Simulation summary

We ran PET-MAD-S 1.6 (machine-learned potential) on gold diantimonide [Fm-3m] (remark: without LO-TO splitting) and found that its highest Γ-point phonon frequency is 96 cm^-1. When a freestanding sheet of tin monosulfide (biaxial strain ε_∥ = +1.5%) is calculated with LDA (remark: without LO-TO splitting), the highest Γ-point phonon frequency is 303 cm^-1. When AsO6Pb2V [Amm2] is calculated with SevenNet-0 (machine-learned potential) (remark: doubtful: it relaxed to a cell whose proportions differ from the given one's by over 8%; without LO-TO splitting), the highest Γ-point phonon frequency is 787 cm^-1. We ran MACE-MPA-0 (machine-learned potential) on C3NbTaTi [P3m1] (remark: without LO-TO splitting) and found that its highest Γ-point phonon frequency is 651 cm^-1.